Relaxed structures from a DFT study of the etch step (*Ge)(*Si)(*SiH)Ge(OH) + H2O(g) → (*Ge)(*SiH)Ge(OH)2 + *SiH (H2O breaking the Ge-Si back bond) on Si0.5Ge0.5(100)-(2×1), with one H on each dimer atom

They can include metastable forms, forms that only their symmetry keeps from distorting, and reference structures, such as a clean host or a free molecule. Many lattices were held, and may come from another functional. Learned potentials proposed many of the starting structures, and made any amorphous part.

A slab (28 Ge, 24 H, 1 O and 28 Si atoms), relaxed in r2SCAN+rVV10 with the first 32 atoms held:
81
Lattice="11.0667 0 0 0 11.0667 0 0 0 25" pbc="T T F"
H 3.598 0.842 6.015
H 9.121 0.841 6.005
H 4.704 1.916 6.021
H 10.257 1.954 6.036
H 0.807 3.582 6.037
H 6.372 3.599 6.016
H 1.93 4.685 6.029
H 7.483 4.721 6.046
H 9.133 6.326 6.044
H 3.584 6.371 6
H 4.724 7.489 6.036
H 10.237 7.505 6.044
H 0.831 9.102 6.049
H 6.342 9.119 6.042
H 1.928 10.234 6.016
H 7.467 10.225 6.018
Ge 2.767 0 6.959
Ge 8.3 0 6.959
Si 0 2.767 6.959
Ge 5.533 2.767 6.959
Ge 2.767 5.533 6.959
Si 8.3 5.533 6.959
Si 0 8.3 6.959
Si 5.533 8.3 6.959
Si 1.383 1.383 8.343
Ge 6.917 1.383 8.343
Si 4.15 4.15 8.343
Ge 9.683 4.15 8.343
Si 1.383 6.917 8.343
Si 6.917 6.917 8.343
Ge 4.15 9.683 8.343
Ge 9.683 9.683 8.343
Si 2.725 2.805 9.673
Si 0.055 5.512 9.705
Ge 5.531 5.536 9.729
Ge 2.753 8.279 9.746
Si 8.261 8.298 9.689
Si 5.549 11.046 9.719
Ge 11.064 0.046 9.767
Ge 8.332 2.743 9.794
Ge 4.118 1.385 10.995
Ge 9.671 6.899 10.996
Si 1.367 4.121 11.133
Si 6.934 4.167 11.07
Si 1.399 9.705 11.067
Si 9.715 1.4 11.24
Ge 4.158 6.92 11.232
Ge 6.91 9.665 11.171
Ge 5.537 2.776 12.378
Si 8.279 5.545 12.369
Ge 11.058 8.328 12.381
Si 2.767 11.056 12.371
Si 0.039 2.765 12.585
Ge 2.728 5.479 12.62
Si 5.545 8.302 12.647
Ge 8.338 11.057 12.646
Si 1.455 1.29 13.832
Si 4.104 9.781 13.841
Ge 6.828 1.435 13.949
Ge 9.631 4.233 13.864
Si 6.989 6.837 13.857
Ge 1.291 6.968 13.942
Si 9.778 9.613 13.928
Ge 4.225 4.074 13.964
Si 4.997 0.453 15.136
Si 6.064 5.082 15.131
Si 10.52 6.047 15.148
Ge 8.797 7.784 15.138
Ge 2.276 8.885 15.107
Si 0.497 10.604 15.081
Ge 3.257 2.173 15.164
Ge 7.774 3.322 15.176
H 5.353 0.036 16.521
H 5.722 5.496 16.522
H 10.861 5.651 16.547
H 0.174 10.999 16.485
H 2.822 2.518 16.606
H 8.188 2.982 16.627
H 8.369 8.154 16.576
O 2.876 8.544 16.775
H 2.175 8.19 17.334

A slab (28 Ge, 24 H, 1 O and 28 Si atoms), relaxed in r2SCAN+rVV10 with the first 32 atoms held:
81
Lattice="11.0667 0 0 0 11.0667 0 0 0 25" pbc="T T F"
H 3.598 0.842 6.015
H 9.121 0.841 6.005
H 4.704 1.916 6.021
H 10.257 1.954 6.036
H 0.807 3.582 6.037
H 6.372 3.599 6.016
H 1.93 4.685 6.029
H 7.483 4.721 6.046
H 9.133 6.326 6.044
H 3.584 6.371 6
H 4.724 7.489 6.036
H 10.237 7.505 6.044
H 0.831 9.102 6.049
H 6.342 9.119 6.042
H 1.928 10.234 6.016
H 7.467 10.225 6.018
Ge 2.767 0 6.959
Ge 8.3 0 6.959
Si 0 2.767 6.959
Ge 5.533 2.767 6.959
Ge 2.767 5.533 6.959
Si 8.3 5.533 6.959
Si 0 8.3 6.959
Si 5.533 8.3 6.959
Si 1.383 1.383 8.343
Ge 6.917 1.383 8.343
Si 4.15 4.15 8.343
Ge 9.683 4.15 8.343
Si 1.383 6.917 8.343
Si 6.917 6.917 8.343
Ge 4.15 9.683 8.343
Ge 9.683 9.683 8.343
Si 2.723 2.807 9.673
Si 0.054 5.513 9.705
Ge 5.531 5.536 9.729
Ge 2.753 8.28 9.747
Si 8.259 8.3 9.688
Si 5.548 11.047 9.718
Ge 11.063 0.047 9.766
Ge 8.331 2.743 9.793
Ge 4.114 1.385 10.992
Ge 9.669 6.902 10.994
Si 1.365 4.122 11.133
Si 6.933 4.167 11.071
Si 1.397 9.705 11.066
Si 9.714 1.401 11.24
Ge 4.158 6.92 11.233
Ge 6.908 9.664 11.17
Ge 5.534 2.774 12.376
Si 8.277 5.547 12.368
Ge 11.053 8.331 12.38
Si 2.764 11.058 12.37
Si 0.036 2.767 12.586
Ge 2.726 5.481 12.621
Si 5.544 8.304 12.647
Ge 8.334 11.058 12.644
Si 1.452 1.29 13.833
Si 4.1 9.78 13.838
Ge 6.82 1.431 13.948
Ge 9.626 4.235 13.864
Si 6.987 6.838 13.857
Ge 1.286 6.968 13.939
Si 9.773 9.614 13.929
Ge 4.223 4.074 13.962
Si 4.99 0.451 15.136
Si 6.061 5.081 15.129
Si 10.516 6.049 15.149
Ge 8.793 7.785 15.14
Ge 2.274 8.884 15.104
Si 0.494 10.604 15.083
Ge 3.253 2.174 15.164
Ge 7.769 3.32 15.175
H 5.345 0.033 16.521
H 5.715 5.497 16.518
H 10.858 5.652 16.547
H 0.167 11.004 16.483
H 2.821 2.525 16.605
H 8.184 2.979 16.624
H 8.367 8.155 16.578
O 2.886 8.539 16.767
H 2.224 8.085 17.299

A slab (28 Ge, 24 H, 1 O and 28 Si atoms), relaxed in r2SCAN+rVV10 with the first 32 atoms held:
81
Lattice="11.0667 0 0 0 11.0667 0 0 0 27.5" pbc="T T F"
H 3.598 0.842 6.015
H 9.121 0.841 6.005
H 4.704 1.916 6.021
H 10.257 1.954 6.036
H 0.807 3.582 6.037
H 6.372 3.599 6.017
H 1.93 4.685 6.029
H 7.483 4.721 6.046
H 9.133 6.326 6.044
H 3.584 6.371 6
H 4.724 7.489 6.036
H 10.237 7.505 6.044
H 0.831 9.102 6.049
H 6.342 9.119 6.042
H 1.928 10.234 6.017
H 7.467 10.225 6.018
Ge 2.767 0 6.959
Ge 8.3 0 6.959
Si 0 2.767 6.959
Ge 5.533 2.767 6.959
Ge 2.767 5.533 6.959
Si 8.3 5.533 6.959
Si 0 8.3 6.959
Si 5.533 8.3 6.959
Si 1.383 1.383 8.343
Ge 6.917 1.383 8.343
Si 4.15 4.15 8.343
Ge 9.683 4.15 8.343
Si 1.383 6.917 8.343
Si 6.917 6.917 8.343
Ge 4.15 9.683 8.343
Ge 9.683 9.683 8.343
Si 2.723 2.807 9.671
Si 0.054 5.512 9.705
Ge 5.532 5.534 9.726
Ge 2.754 8.279 9.746
Si 8.26 8.3 9.688
Si 5.549 11.046 9.718
Ge 11.064 0.046 9.765
Ge 8.333 2.741 9.791
Ge 4.115 1.387 10.989
Ge 9.67 6.901 10.995
Si 1.366 4.121 11.132
Si 6.934 4.165 11.068
Si 1.398 9.705 11.065
Si 9.715 1.399 11.238
Ge 4.16 6.919 11.23
Ge 6.908 9.663 11.171
Ge 5.534 2.776 12.374
Si 8.277 5.546 12.365
Ge 11.057 8.33 12.38
Si 2.765 11.059 12.366
Si 0.038 2.764 12.584
Ge 2.727 5.48 12.616
Si 5.544 8.302 12.647
Ge 8.337 11.058 12.644
Si 1.454 1.289 13.832
Si 4.103 9.785 13.833
Ge 6.825 1.436 13.944
Ge 9.629 4.234 13.859
Si 6.987 6.835 13.855
Ge 1.291 6.968 13.941
Si 9.777 9.613 13.929
Ge 4.222 4.074 13.961
Si 4.996 0.452 15.133
Si 6.06 5.082 15.129
Si 10.518 6.046 15.146
Ge 8.795 7.783 15.135
Ge 2.282 8.885 15.102
Si 0.497 10.603 15.084
Ge 3.256 2.172 15.163
Ge 7.772 3.323 15.172
H 5.353 0.031 16.517
H 5.719 5.495 16.52
H 10.856 5.647 16.544
H 0.177 10.998 16.488
H 2.822 2.517 16.605
H 8.185 2.979 16.621
H 8.365 8.152 16.573
O 2.92 8.553 16.759
H 2.232 8.216 17.343

A slab (28 Ge, 26 H, 2 O and 28 Si atoms), relaxed in r2SCAN+rVV10 with the first 32 atoms held:
84
Lattice="11.0667 0 0 0 11.0667 0 0 0 27.5" pbc="T T F"
H 3.598 0.842 6.015
H 9.121 0.841 6.005
H 4.704 1.916 6.021
H 10.257 1.954 6.036
H 0.807 3.582 6.037
H 6.372 3.599 6.017
H 1.93 4.685 6.029
H 7.483 4.721 6.046
H 9.133 6.326 6.044
H 3.584 6.371 6
H 4.724 7.489 6.036
H 10.237 7.505 6.044
H 0.831 9.102 6.049
H 6.342 9.119 6.042
H 1.928 10.234 6.017
H 7.467 10.225 6.018
Ge 2.767 0 6.959
Ge 8.3 0 6.959
Si 0 2.767 6.959
Ge 5.533 2.767 6.959
Ge 2.767 5.533 6.959
Si 8.3 5.533 6.959
Si 0 8.3 6.959
Si 5.533 8.3 6.959
Si 1.383 1.383 8.343
Ge 6.917 1.383 8.343
Si 4.15 4.15 8.343
Ge 9.683 4.15 8.343
Si 1.383 6.917 8.343
Si 6.917 6.917 8.343
Ge 4.15 9.683 8.343
Ge 9.683 9.683 8.343
Si 2.723 2.806 9.671
Si 0.053 5.514 9.705
Ge 5.534 5.534 9.726
Ge 2.754 8.281 9.746
Si 8.257 8.3 9.688
Si 5.55 11.043 9.718
Ge 11.064 0.046 9.764
Ge 8.332 2.742 9.793
Ge 4.115 1.383 10.988
Ge 9.662 6.898 10.995
Si 1.366 4.122 11.129
Si 6.938 4.169 11.071
Si 1.399 9.706 11.065
Si 9.713 1.397 11.238
Ge 4.167 6.926 11.229
Ge 6.902 9.655 11.173
Ge 5.535 2.774 12.369
Si 8.267 5.555 12.379
Ge 11.048 8.333 12.373
Si 2.77 11.055 12.37
Si 0.035 2.768 12.578
Ge 2.737 5.481 12.607
Ge 8.329 11.053 12.639
Si 5.545 8.299 12.665
Si 1.452 1.297 13.821
Ge 6.822 1.431 13.941
Ge 9.627 4.232 13.856
Si 6.979 6.837 13.888
Ge 1.283 6.96 13.922
Si 9.766 9.611 13.927
Si 4.106 9.783 13.851
Ge 4.231 4.08 13.955
Si 4.979 0.473 15.131
Si 6.065 5.069 15.145
Si 10.521 6.042 15.144
Ge 8.8 7.779 15.145
Ge 2.243 8.897 15.066
Si 0.479 10.621 15.072
Ge 3.244 2.193 15.153
Ge 7.773 3.313 15.165
O 5.517 8.212 16.351
H 5.33 0.093 16.531
H 5.721 5.424 16.547
H 10.878 5.646 16.54
H 0.172 11.012 16.48
H 2.81 2.537 16.597
H 8.194 2.957 16.611
H 8.418 8.149 16.596
H 4.587 8.268 16.653
O 2.831 8.55 16.768
H 5.98 8.889 16.853
H 2.197 8.027 17.269

A slab (28 Ge, 26 H, 2 O and 28 Si atoms), relaxed in r2SCAN+rVV10 with the first 32 atoms held:
84
Lattice="11.0667 0 0 0 11.0667 0 0 0 27.5" pbc="T T F"
H 3.598 0.842 6.015
H 9.121 0.841 6.005
H 4.704 1.916 6.021
H 10.257 1.954 6.036
H 0.807 3.582 6.037
H 6.372 3.599 6.017
H 1.93 4.685 6.029
H 7.483 4.721 6.046
H 9.133 6.326 6.044
H 3.584 6.371 6
H 4.724 7.489 6.036
H 10.237 7.505 6.044
H 0.831 9.102 6.049
H 6.342 9.119 6.042
H 1.928 10.234 6.017
H 7.467 10.225 6.018
Ge 2.767 0 6.959
Ge 8.3 0 6.959
Si 0 2.767 6.959
Ge 5.533 2.767 6.959
Ge 2.767 5.533 6.959
Si 8.3 5.533 6.959
Si 0 8.3 6.959
Si 5.533 8.3 6.959
Si 1.383 1.383 8.343
Ge 6.917 1.383 8.343
Si 4.15 4.15 8.343
Ge 9.683 4.15 8.343
Si 1.383 6.917 8.343
Si 6.917 6.917 8.343
Ge 4.15 9.683 8.343
Ge 9.683 9.683 8.343
Si 2.717 2.821 9.684
Si 0.055 5.518 9.716
Ge 5.523 5.533 9.723
Ge 2.749 8.277 9.747
Si 8.288 8.288 9.677
Si 5.541 11.053 9.71
Ge 11.064 0.038 9.767
Ge 8.333 2.738 9.79
Ge 4.097 1.381 10.993
Ge 9.687 6.906 11.026
Si 6.923 4.159 11.056
Si 1.383 9.685 11.074
Ge 6.939 9.668 11.108
Si 9.719 1.396 11.235
Si 1.368 4.15 11.165
Ge 4.154 6.921 11.233
Ge 5.514 2.779 12.368
Si 8.268 5.529 12.35
Si 2.752 11.033 12.364
Ge 11.063 8.339 12.451
Si 0.042 2.755 12.585
Si 5.609 8.305 12.561
Ge 8.307 11.064 12.616
Ge 2.719 5.529 12.69
Si 4.197 9.777 13.73
Si 1.45 1.261 13.836
Ge 9.59 4.191 13.837
Si 6.973 6.823 13.823
Ge 6.792 1.424 13.932
Si 9.696 9.621 13.934
Ge 4.207 4.058 13.976
Ge 1.24 6.987 14.081
H 3.319 8.818 14.446
Si 4.988 0.412 15.131
Si 6.049 5.076 15.116
Si 10.42 5.991 15.145
Ge 8.737 7.767 15.147
Si 0.279 10.759 15.145
Ge 3.251 2.139 15.17
Ge 7.744 3.302 15.16
Ge 1.5 8.763 15.841
H 10.851 0.297 16.417
H 5.726 5.504 16.507
H 10.716 5.543 16.54
H 5.373 11.048 16.501
H 2.822 2.473 16.617
H 8.171 2.963 16.607
H 8.27 8.123 16.571
O 3.035 8.927 16.771
O 0.342 8.297 17.161
H 0.476 7.398 17.483
H 2.794 8.961 17.705

A slab (28 Ge, 26 H, 2 O and 28 Si atoms), relaxed in r2SCAN+rVV10 with the first 32 atoms held:
84
Lattice="11.0667 0 0 0 11.0667 0 0 0 27.5" pbc="T T F"
H 3.598 0.842 6.015
H 9.121 0.841 6.005
H 4.704 1.916 6.021
H 10.257 1.954 6.036
H 0.807 3.582 6.037
H 6.372 3.599 6.017
H 1.93 4.685 6.029
H 7.483 4.721 6.046
H 9.133 6.326 6.044
H 3.584 6.371 6
H 4.724 7.489 6.036
H 10.237 7.505 6.044
H 0.831 9.102 6.049
H 6.342 9.119 6.042
H 1.928 10.234 6.017
H 7.467 10.225 6.018
Ge 2.767 0 6.959
Ge 8.3 0 6.959
Si 0 2.767 6.959
Ge 5.533 2.767 6.959
Ge 2.767 5.533 6.959
Si 8.3 5.533 6.959
Si 0 8.3 6.959
Si 5.533 8.3 6.959
Si 1.383 1.383 8.343
Ge 6.917 1.383 8.343
Si 4.15 4.15 8.343
Ge 9.683 4.15 8.343
Si 1.383 6.917 8.343
Si 6.917 6.917 8.343
Ge 4.15 9.683 8.343
Ge 9.683 9.683 8.343
Si 2.723 2.806 9.67
Si 0.053 5.513 9.705
Ge 5.534 5.535 9.727
Ge 2.756 8.28 9.747
Si 8.259 8.299 9.688
Si 5.549 11.044 9.719
Ge 11.065 0.046 9.765
Ge 8.332 2.743 9.792
Ge 4.113 1.383 10.988
Ge 9.664 6.896 10.995
Si 1.367 4.121 11.129
Si 6.937 4.169 11.071
Si 1.401 9.706 11.065
Si 9.713 1.398 11.237
Ge 4.169 6.926 11.23
Ge 6.904 9.656 11.172
Ge 5.532 2.776 12.368
Si 8.267 5.554 12.379
Ge 11.052 8.331 12.371
Si 2.77 11.054 12.372
Si 0.036 2.765 12.579
Ge 2.736 5.481 12.605
Ge 8.333 11.052 12.639
Si 5.549 8.3 12.664
Si 1.451 1.293 13.824
Si 4.11 9.783 13.85
Ge 6.824 1.434 13.936
Ge 9.628 4.231 13.856
Si 6.982 6.838 13.889
Ge 1.285 6.958 13.921
Si 9.771 9.608 13.926
Ge 4.23 4.082 13.956
Si 4.982 0.476 15.126
Si 6.064 5.071 15.146
Si 10.524 6.041 15.142
Ge 8.804 7.778 15.145
Ge 2.252 8.889 15.066
Si 0.486 10.611 15.075
Ge 3.244 2.193 15.153
Ge 7.773 3.315 15.168
O 5.545 8.24 16.385
H 5.337 0.1 16.526
H 5.715 5.429 16.547
H 10.882 5.645 16.537
H 0.18 10.989 16.487
H 2.814 2.532 16.599
H 8.19 2.956 16.613
H 8.42 8.154 16.593
H 4.608 8.281 16.665
O 2.841 8.534 16.764
H 5.955 9.005 16.801
H 2.223 7.98 17.253

A slab (28 Ge, 26 H, 2 O and 28 Si atoms), relaxed in r2SCAN+rVV10 with the first 32 atoms held:
84
Lattice="11.0667 0 0 0 11.0667 0 0 0 27.5" pbc="T T F"
H 3.598 0.842 6.015
H 9.121 0.841 6.005
H 4.704 1.916 6.021
H 10.257 1.954 6.036
H 0.807 3.582 6.037
H 6.372 3.599 6.017
H 1.93 4.685 6.029
H 7.483 4.721 6.046
H 9.133 6.326 6.044
H 3.584 6.371 6
H 4.724 7.489 6.036
H 10.237 7.505 6.044
H 0.831 9.102 6.049
H 6.342 9.119 6.042
H 1.928 10.234 6.017
H 7.467 10.225 6.018
Ge 2.767 0 6.959
Ge 8.3 0 6.959
Si 0 2.767 6.959
Ge 5.533 2.767 6.959
Ge 2.767 5.533 6.959
Si 8.3 5.533 6.959
Si 0 8.3 6.959
Si 5.533 8.3 6.959
Si 1.383 1.383 8.343
Ge 6.917 1.383 8.343
Si 4.15 4.15 8.343
Ge 9.683 4.15 8.343
Si 1.383 6.917 8.343
Si 6.917 6.917 8.343
Ge 4.15 9.683 8.343
Ge 9.683 9.683 8.343
Si 2.723 2.806 9.672
Si 0.055 5.511 9.705
Ge 5.533 5.533 9.727
Ge 2.754 8.28 9.747
Si 8.258 8.3 9.686
Si 5.548 11.046 9.718
Ge 11.065 0.047 9.765
Ge 8.332 2.741 9.792
Ge 4.116 1.385 10.991
Ge 9.666 6.899 10.99
Si 1.371 4.125 11.134
Si 6.932 4.163 11.07
Si 1.396 9.703 11.066
Si 9.717 1.4 11.238
Ge 4.159 6.917 11.23
Ge 6.907 9.663 11.17
Ge 5.525 2.782 12.379
Si 8.277 5.543 12.364
Ge 11.055 8.322 12.374
Si 2.765 11.056 12.369
Si 0.039 2.769 12.582
Ge 2.73 5.483 12.625
Si 5.542 8.3 12.647
Ge 8.336 11.058 12.64
Si 1.458 1.298 13.83
Si 4.104 9.782 13.84
Ge 6.823 1.434 13.937
Ge 9.635 4.239 13.859
Si 6.99 6.836 13.853
Ge 1.28 6.958 13.938
Si 9.769 9.607 13.918
Ge 4.22 4.082 13.977
Si 4.994 0.456 15.131
Si 6.076 5.072 15.124
Ge 8.798 7.778 15.133
Ge 2.243 8.893 15.069
Si 0.483 10.615 15.067
Ge 3.255 2.178 15.171
Ge 7.783 3.314 15.166
Si 10.522 6.043 15.162
H 5.353 0.032 16.515
H 5.768 5.481 16.528
O 2.753 5.682 16.536
H 0.183 10.985 16.485
H 2.821 2.507 16.617
H 8.192 2.971 16.618
H 10.841 5.649 16.561
H 8.36 8.161 16.565
H 2.796 6.63 16.773
O 2.736 8.459 16.783
H 3.487 5.277 17.008
H 2.14 8.861 17.425

A slab (28 Ge, 26 H, 2 O and 28 Si atoms), relaxed in r2SCAN+rVV10 with the first 32 atoms held:
84
Lattice="11.0667 0 0 0 11.0667 0 0 0 27.5" pbc="T T F"
H 3.598 0.842 6.015
H 9.121 0.841 6.005
H 4.704 1.916 6.021
H 10.257 1.954 6.036
H 0.807 3.582 6.037
H 6.372 3.599 6.017
H 1.93 4.685 6.029
H 7.483 4.721 6.046
H 9.133 6.326 6.044
H 3.584 6.371 6
H 4.724 7.489 6.036
H 10.237 7.505 6.044
H 0.831 9.102 6.049
H 6.342 9.119 6.042
H 1.928 10.234 6.017
H 7.467 10.225 6.018
Ge 2.767 0 6.959
Ge 8.3 0 6.959
Si 0 2.767 6.959
Ge 5.533 2.767 6.959
Ge 2.767 5.533 6.959
Si 8.3 5.533 6.959
Si 0 8.3 6.959
Si 5.533 8.3 6.959
Si 1.383 1.383 8.343
Ge 6.917 1.383 8.343
Si 4.15 4.15 8.343
Ge 9.683 4.15 8.343
Si 1.383 6.917 8.343
Si 6.917 6.917 8.343
Ge 4.15 9.683 8.343
Ge 9.683 9.683 8.343
Si 2.724 2.803 9.672
Si 0.055 5.51 9.704
Ge 5.533 5.536 9.725
Ge 2.754 8.282 9.747
Si 8.256 8.301 9.687
Si 5.547 11.046 9.719
Ge -0.001 0.047 9.766
Ge 8.335 2.741 9.792
Ge 4.113 1.382 10.996
Ge 9.665 6.898 10.986
Si 1.367 4.117 11.132
Si 6.935 4.165 11.065
Si 1.402 9.71 11.069
Si 9.719 1.4 11.239
Ge 4.163 6.924 11.229
Ge 6.906 9.666 11.172
Ge 5.535 2.777 12.37
Si 8.277 5.545 12.363
Ge 11.047 8.333 12.364
Si 2.765 11.06 12.386
Si 0.045 2.759 12.591
Ge 2.736 5.475 12.606
Ge 8.336 11.061 12.641
Si 5.542 8.307 12.654
Si 1.456 1.289 13.859
Ge 6.823 1.435 13.94
Ge 9.63 4.231 13.856
Si 6.989 6.837 13.853
Ge 1.279 6.957 13.907
Si 9.778 9.616 13.918
Si 4.103 9.785 13.86
Ge 4.223 4.07 13.958
Si 4.997 0.467 15.147
Si 6.062 5.08 15.121
Si 10.518 6.048 15.137
Ge 8.798 7.788 15.128
Ge 2.248 8.866 15.074
Si 0.484 10.601 15.098
Ge 3.258 2.185 15.189
Ge 7.772 3.322 15.168
H 5.409 0.052 16.518
H 5.723 5.491 16.515
H 10.874 5.66 16.534
H 0.128 10.969 16.494
H 2.843 2.588 16.616
H 8.191 2.986 16.618
H 8.374 8.155 16.568
O 2.787 8.423 16.769
H 2.277 7.679 17.109
H 2.762 10.043 17.568
O 2.676 11.013 17.635
H 3.448 0.231 18.133

A slab (28 Ge, 26 H, 2 O and 28 Si atoms), relaxed in r2SCAN+rVV10 with the first 32 atoms held:
84
Lattice="11.0667 0 0 0 11.0667 0 0 0 27.5" pbc="T T F"
H 3.598 0.842 6.015
H 9.121 0.841 6.005
H 4.704 1.916 6.021
H 10.257 1.954 6.036
H 0.807 3.582 6.037
H 6.372 3.599 6.017
H 1.93 4.685 6.029
H 7.483 4.721 6.046
H 9.133 6.326 6.044
H 3.584 6.371 6
H 4.724 7.489 6.036
H 10.237 7.505 6.044
H 0.831 9.102 6.049
H 6.342 9.119 6.042
H 1.928 10.234 6.017
H 7.467 10.225 6.018
Ge 2.767 0 6.959
Ge 8.3 0 6.959
Si 0 2.767 6.959
Ge 5.533 2.767 6.959
Ge 2.767 5.533 6.959
Si 8.3 5.533 6.959
Si 0 8.3 6.959
Si 5.533 8.3 6.959
Si 1.383 1.383 8.343
Ge 6.917 1.383 8.343
Si 4.15 4.15 8.343
Ge 9.683 4.15 8.343
Si 1.383 6.917 8.343
Si 6.917 6.917 8.343
Ge 4.15 9.683 8.343
Ge 9.683 9.683 8.343
Si 2.716 2.822 9.684
Si 0.056 5.518 9.714
Ge 5.523 5.532 9.723
Ge 2.75 8.276 9.748
Si 8.288 8.288 9.677
Si 5.541 11.052 9.709
Ge 11.065 0.037 9.768
Ge 8.333 2.738 9.79
Ge 4.099 1.383 10.99
Ge 9.688 6.905 11.025
Si 6.923 4.16 11.056
Si 1.385 9.682 11.076
Ge 6.94 9.669 11.109
Si 9.72 1.397 11.234
Si 1.369 4.154 11.166
Ge 4.156 6.922 11.236
Si 8.27 5.529 12.35
Ge 5.515 2.778 12.367
Si 2.754 11.035 12.361
Ge 0.002 8.33 12.452
Si 0.039 2.762 12.583
Si 5.611 8.307 12.565
Ge 8.31 11.063 12.616
Ge 2.72 5.531 12.694
Si 4.195 9.78 13.731
Si 1.456 1.275 13.828
Ge 9.593 4.199 13.838
Si 6.974 6.821 13.826
Ge 6.79 1.421 13.93
Si 9.701 9.614 13.928
Ge 4.209 4.058 13.976
Ge 1.23 6.972 14.09
H 3.318 8.822 14.447
Si 4.988 0.412 15.134
Si 6.054 5.07 15.116
Ge 8.746 7.756 15.143
Si 0.3 10.752 15.122
Ge 3.255 2.142 15.174
Ge 7.749 3.297 15.155
Si 10.427 5.978 15.18
Ge 1.509 8.752 15.83
H 10.866 0.265 16.409
H 5.729 5.497 16.507
H 5.378 11.047 16.503
H 2.817 2.483 16.616
H 8.173 2.958 16.603
H 10.708 5.506 16.56
H 8.275 8.14 16.564
O 3.027 8.952 16.774
O 0.42 8.122 17.148
H 10.894 8.803 17.486
H 2.815 8.704 17.683

A slab (28 Ge, 26 H, 2 O and 28 Si atoms), relaxed in r2SCAN+rVV10 with the first 32 atoms held:
84
Lattice="11.0667 0 0 0 11.0667 0 0 0 27.5" pbc="T T F"
H 3.598 0.842 6.015
H 9.121 0.841 6.006
H 4.704 1.916 6.021
H 10.257 1.954 6.036
H 0.807 3.582 6.037
H 6.372 3.599 6.017
H 1.93 4.685 6.029
H 7.483 4.721 6.046
H 9.133 6.326 6.044
H 3.584 6.371 6
H 4.724 7.488 6.036
H 10.237 7.505 6.044
H 0.831 9.102 6.049
H 6.342 9.119 6.042
H 1.928 10.234 6.017
H 7.467 10.225 6.018
Ge 2.767 0 6.959
Ge 8.3 0 6.959
Si 0 2.767 6.959
Ge 5.533 2.767 6.959
Ge 2.767 5.533 6.959
Si 8.3 5.533 6.959
Si 0 8.3 6.959
Si 5.533 8.3 6.959
Si 1.383 1.383 8.343
Ge 6.917 1.383 8.343
Si 4.15 4.15 8.343
Ge 9.683 4.15 8.343
Si 1.383 6.917 8.343
Si 6.917 6.917 8.343
Ge 4.15 9.683 8.343
Ge 9.683 9.683 8.343
Si 2.718 2.818 9.686
Si 0.055 5.519 9.715
Ge 5.524 5.533 9.723
Ge 2.75 8.277 9.748
Si 8.288 8.287 9.678
Si 5.542 11.051 9.71
Ge 11.064 0.038 9.768
Ge 8.333 2.738 9.791
Ge 4.1 1.378 10.998
Ge 9.688 6.907 11.028
Si 6.925 4.161 11.056
Si 1.38 9.68 11.076
Ge 6.942 9.671 11.11
Si 9.721 1.399 11.236
Si 1.37 4.153 11.163
Ge 4.156 6.922 11.233
Ge 5.516 2.781 12.37
Si 8.273 5.529 12.352
Si 2.743 11.033 12.367
Ge 11.065 8.335 12.457
Si 0.041 2.764 12.583
Si 5.615 8.301 12.564
Ge 8.317 11.061 12.62
Ge 2.718 5.533 12.689
Si 4.211 9.792 13.723
Si 1.447 1.272 13.833
Ge 9.61 4.213 13.843
Si 6.985 6.825 13.829
Ge 6.816 1.44 13.93
Si 9.703 9.618 13.943
Ge 4.212 4.068 13.974
Ge 1.247 6.99 14.089
H 3.364 8.851 14.512
Si 4.999 0.443 15.112
Si 6.058 5.077 15.117
Si 0.283 10.774 15.148
Ge 3.249 2.154 15.166
Ge 7.764 3.313 15.163
Si 10.441 5.994 15.184
Ge 8.749 7.761 15.161
Ge 1.474 8.765 15.865
H 10.848 0.32 16.412
H 5.728 5.506 16.508
H 5.354 11.044 16.486
H 2.825 2.477 16.616
H 8.18 2.965 16.61
H 10.722 5.501 16.558
H 8.257 8.131 16.573
H 3.688 9.041 16.584
O 2.847 8.849 17.012
O 0.238 8.212 17.06
H 0.678 7.929 17.871
